DFT results

K2SrNpF8 [No. 47] / r2SCAN+U / atomic volume 16.8 Å^3/atom